First-principles data

When rhombohedral Sn2AuS [No. 166] is calculated with DFT-r2SCAN, the width of hyperbolic range is 0.00 eV and the mean interband ε2 from 800 to 2500 nm is 38.
We ran DFT-r2SCAN on tetragonal ordered SrNi2Sb0.5As1.5 [No. 115] and found that its interband ε2 (3 eV) is 7.3 and its interband ε2 (5 eV) is 7.2.